Calculated properties

CuCa in Cmcm | DFT (r2SCAN) | calculated band gap 0.0 eV